DFT-PBEsol run on chalcopyrite AgAlS2 in I-42d finished: formation enthalpy = -0.76 eV atom⁻¹
DFT-HSE06 run on Li2BaSbP in I4mm, tetragonal (remark: doubtful: it includes the strain energy of another functional's geometry) finished: formation enthalpy = -0.89 eV atom⁻¹